First-principles data

Within RPBE, Mn diffusion along the coincidence interface of Cu(111) with N-terminated wurtzite AlN(000-1) (matched at 13:9 surface cells, rotated by 13.9°, AlN strained by -2.2% and -2.2%) (remark: the same calculation in r2SCAN missed its lab check; an idealized interface; may depend on the cell's width; the cell's two interfaces act on each other across the thin layer) is found to have an energy penalty for Mn as an interstitial or interstitialcy relative to its most stable state there of 0.39 eV.